beta-Co2As2O7 (C2/m), (110) surface, 14.9 Å film
functional: r2SCAN meta-GGA
remark: doubtful: the cells may differ in a second way, such as a distortion that only some of them made, so their differences needn't come from the stated change
VBM depth below vacuum: 5.8 eV

monoclinic Cd₄ZnS₃Se₂ (010) (No. 8), 4.1 Å film
functional: BEEF-vdW
VBM depth below vacuum: 6.2 eV

monoclinic Pb₄SnS₅ (100) (No. 12), 12.0 Å film
functional: r2SCAN+rVV10+SOC
VBM depth below vacuum: 4.9 eV

tetragonal CsCl₂ (100) (No. 139), 9.4 Å film
functional: DFT-LDA
VBM depth below vacuum: 5.7 eV